Computed values

* a free-standing (101) film of 8 cation layers cut from polar orthorhombic (Pca21) Hf0.5Zr0.5O2, polar axis c, Hf and Zr in alternate planes, with 4 H2O taken up on each face and 1 × (H⁺ taken off on the positive face and H⁺ added on the negative face) per 37 Å² cell: r2SCAN+rVV10 (remark: not checked against measurements; some molecules are loosely bound and turn easily; sensitive to the arrangement of H) E_vac(P+ face) − E_vac(P− face) 1.33 eV, change in ionization potential relative to the bare film (from the bulk VBM, averaged over both surfaces) -1.03 eV
* free-standing ZrO₂ slab (parent phase: polar orthorhombic Pca21, orientation: (001), cation layers: 12), P_s along c, 1 × (OH⁻ on the + face, H⁺ on the − face) adsorbed per cell of area 27 Å²: r2SCAN on r2SCAN+rVV10 geometries (remark: not checked against measurements; sensitive to the arrangement of H) E_vac(P+ face) − E_vac(P− face) 0.35 eV
* free-standing HfO₂ slab (parent phase: polar orthorhombic Pca21, orientation: (011), cation layers: 8), P ∥ c, 2 H₂O(ads) per face, 37 Å² cell: PBEsol on r2SCAN+rVV10 geometries (remark: not checked against measurements; sensitive to the arrangement of H) E_vac(P+ face) − E_vac(P− face) -2.23 eV